Calculated properties

1. C54 Si2Ti in Fddd, -1% biaxial strain in the (010) plane: MS2 density of states within about 0.2 eV of the Fermi energy 0.345 states/eV per atom
2. AlCo2Ge in P4/mmm: HSE06 density of states within about 0.2 eV of the Fermi energy 0.207 states/eV per atom, spin polarisation of the electronic states near the Fermi level 8.64 %, Hill-averaged shear modulus GH 88.14 GPa, polycrystalline Young's modulus (Hill) 227.1 GPa, C11 303.2 GPa, C12 117.3 GPa